orthorhombic PdTe₂ (space group Pbca) | rVV10 (remark: doubtful: differences from other cells or methods may come from unequal k-meshes, smearings or other settings) | shear modulus (Hill average) 23.42 GPa | Young's modulus (Hill average) 63.32 GPa | Poisson's ratio (Hill average) 0.352
trigonal ordered Sn₀.₂₅Ge₀.₇₅ (space group P3̄m1), -0.8% equibiaxial strain in (0001) | PET-OMat-S (machine-learned potential) | volume 26.7 Å³/atom